Task: estimate the DFT-LDA result for a Co3MoSi5(11-20) slab [No. 156] (5.7 Å film) (remark: doubtful: it includes the strain energy of another functional's geometry).
Answer: γ_surf 2.4 J m⁻²

Q: What does r2SCAN meta-GGA give for a F3Li2Rb(100) slab [No. 139] (7.7 Å film)?
A: The γ_surf is 0.5 J m⁻².

Q: What does HSE12s give for the (110) surface of Nb2CN [Cmc21] (12.4 Å film) (remark: doubtful: it includes the strain energy of another functional's geometry)?
A: The γ_surf is 2.7 J m⁻².

Q: What does MACE-MPA-0 (machine-learned potential) give for a Ru4VZr5(110) slab [No. 123] (6.8 Å film)?
A: The γ_surf is 1.9 J m⁻².

Task: estimate the TM result for a CoCuS2(11-20) slab [No. 166] (14.9 Å film) (remark: doubtful: it includes the strain energy of another functional's geometry).
Answer: γ_surf 0.9 J m⁻²

Task: estimate the HSE06 hybrid DFT result for an IrMg3Y3Zn2(10-10) slab [No. 189] (12.3 Å film) (remark: doubtful: it includes the strain energy of another functional's geometry).
Answer: γ_surf 1.1 J m⁻²

Q: What does DFT (PBEsol) give for a HfN4TiZr2(11-20) slab [No. 187] (4.6 Å film)?
A: The γ_surf is 2.8 J m⁻².

Q: What does PET-OMat-S (machine-learned potential) give for the (11-20) surface of MnCo3 [P-6m2] (3.7 Å film)?
A: The γ_surf is 2.5 J m⁻².

Task: estimate the TM result for an In2Mg5Sr(010) slab [No. 71] (4.3 Å film) (remark: doubtful: it includes the strain energy of another functional's geometry).
Answer: γ_surf 0.8 J m⁻²

Task: estimate the MACE-MPA-0 (machine-learned potential) result for an InOSc(10-11) slab [No. 166] (11.8 Å film).
Answer: γ_surf 0.7 J m⁻²

Task: estimate the HSEsol result for the (001) surface of HfMn4P2 [P42/mnm] (9.0 Å film) (remark: doubtful: it includes the strain energy of another functional's geometry).
Answer: γ_surf 3.2 J m⁻²

Q: What does MACE-MPA-0 (machine-learned potential) give for a Cr5V(100) slab [No. 65] (12.0 Å film)?
A: The γ_surf is 3.0 J m⁻².

Q: What does SOGGA give for the (110) surface of FeCoNi4 [Pmm2] (6.0 Å film) (remark: doubtful: it includes the strain energy of another functional's geometry)?
A: The γ_surf is 2.5 J m⁻².

Task: estimate the r2SCAN meta-GGA result for a CuNiSb2(11-20) slab [No. 164] (14.2 Å film).
Answer: γ_surf 0.9 J m⁻²

Q: What does DFT-LDA give for a NbRh3(311) slab [No. 221] (7.0 Å film) (remark: doubtful: it includes the strain energy of another functional's geometry)?
A: The γ_surf is 3.4 J m⁻².

Task: estimate the r2SCAN meta-GGA result for an AlNi5Pt6(100) slab [No. 12] (19.4 Å film) (remark: doubtful: it includes the strain energy of another functional's geometry).
Answer: γ_surf 1.7 J m⁻²